Calculated properties

According to r²SCAN+rVV10, a surface O atom (bonded to H and Si, and to Zr of the adsorbate; donating an H bond to O; level with the adsorbate-free surface's top heavy atom) beside the adsorbed product of the step O-SiMe3* + ZrCl4 → O-ZrCl3* + SiMe3Cl (earlier: SiMe3(NMe2) binds at O-H and loses NMe2 as HNMe2) on hydroxylated α-cristobalite SiO2(101) (single silanols, 4.9 OH/nm²) (θ = 0.61 nm⁻²) (remark: the product may have lower forms) has an O-H bond distance of 0.97 Å, an O-Si bond distance of 1.67 Å, a length of the O-Zr bond to the adsorbed species of 2.38 Å and a r(H···O) as hydrogen-bond donor of 2.19 Å.